First-principles data

Nb₂HfO₆ [#136], neutral missing Hf atom, 36-atom cell / HSE06 / calculated largest energy gap near the Fermi level: 2.340 eV / calculated energy separation between the highest filled and lowest empty states: 0.000 eV
cubic perovskite potassium magnesium trifluoride / PBE0@PBE / calculated largest energy gap near the Fermi level: 10.44 eV / calculated energy separation between the highest filled and lowest empty states: 10.44 eV
ZrHf₂N₄ [#6] / vdW-DF / calculated largest energy gap near the Fermi level: 2.304 eV / calculated energy separation between the highest filled and lowest empty states: 2.304 eV
Ga₃As₂Sb [#8], neutral As-on-Sb antisite, 30-atom cell / PBEsol0 / calculated largest energy gap near the Fermi level: 1.308 eV / calculated energy separation between the highest filled and lowest empty states: 1.308 eV
Ga₃AsP₂ [#4], Cd substituting for Ga (site 2 of 3), 1 in 12 / PBE / calculated largest energy gap near the Fermi level: 0.905 eV / calculated energy separation between the highest filled and lowest empty states: 0.000 eV
zirconium dioxide [#137] / HSE06@PBE / calculated largest energy gap near the Fermi level: 6.059 eV / calculated energy separation between the highest filled and lowest empty states: 6.059 eV; vs measured: band gap = 5.8 eV (tetragonal)
InGaAl₂N₄ [#8], Mg substituting for Al (site 1 of 2), 12.5% Mg / PBE / calculated largest energy gap near the Fermi level: 1.640 eV / calculated energy separation between the highest filled and lowest empty states: 0.000 eV
ZrSiC₂ [#160], neutral O interstitial, 28-atom cell / LDA / calculated largest energy gap near the Fermi level: 0.922 eV / calculated energy separation between the highest filled and lowest empty states: 0.922 eV
bismuth oxyselenide [#139], neutral O interstitial, 25-atom cell / HSE06@PBE / calculated largest energy gap near the Fermi level: 1.079 eV / calculated energy separation between the highest filled and lowest empty states: 1.079 eV
calcium fluoride [#139], neutral missing F atom, under +1.5% of biaxial strain in the (001) plane, 24-atom cell / PBE / calculated largest energy gap near the Fermi level: 5.315 eV / calculated energy separation between the highest filled and lowest empty states: 0.579 eV; vs measured: undoped CaF2 (Fm-3m): band gap = 12.2 eV
SiGe [#166], As substituting for Ge (next to 3 Ge and 1 Si), 1 in 16 / GFN1-xTB (tight binding) / calculated largest energy gap near the Fermi level: 0.242 eV / calculated energy separation between the highest filled and lowest empty states: 0.000 eV; vs measured: Si0.5Ge0.5 (alloy, amorphous): optical gap = 1.45 eV (film, hydrogenated a-Si,Ge:H, about 50 at.% Ge, glow discharge, Tauc plot)
HgZn3S4 [P-4m2], under +1.2% of biaxial strain in the (001) plane (on the ordered crystal's own axes) / PBEsol+D3(BJ) / calculated largest energy gap near the Fermi level: 1.348 eV / calculated energy separation between the highest filled and lowest empty states: 1.348 eV
Al₅InP₃As₃ [#8] / r2SCAN / calculated largest energy gap near the Fermi level: 1.608 eV / calculated energy separation between the highest filled and lowest empty states: 1.608 eV
Mg₂Cd₂ZnTe₅ [#8], neutral missing Cd atom (site 1 of 2), 30-atom cell / PBEsol+D3 (remark: doubtful: the moment doesn't fit the electron count, so bands are partly filled on this k-mesh) / calculated largest energy gap near the Fermi level: 1.385 eV / calculated energy separation between the highest filled and lowest empty states: 0.000 eV
WMoS₃Te [#156] / MS2 / calculated largest energy gap near the Fermi level: 0.225 eV / calculated energy separation between the highest filled and lowest empty states: 0.225 eV
WMoTe₄ [#187], Sb substituting for Te (next to 3 Mo), 1 in 16 / rVV10 / calculated largest energy gap near the Fermi level: 0.595 eV / calculated energy separation between the highest filled and lowest empty states: 0.000 eV